When a surface Mo atom (bonded to 10 Mo, and to O of the adsorbate; 0.1 Å above the adsorbate-free surface's top heavy atom; one of 2 alike) beside the adsorbed product of the step OMe* → H2C=O* + H* (earlier: OMe is adsorbed alone) on uncovered (110) face of molybdenum (coverage 0.89 per nm²) is calculated with r2SCAN on r2SCAN+rVV10 geometries (remark: the product may have lower forms), the ground-state Bader charge of Mo is 0.23 e, the Bader atomic charge q(Mo) in the core-hole final state, hole charge counted is -0.20 e and the difference between the highest and lowest initial-state Mo 3d5/2 shifts of like atoms is 0.15 eV.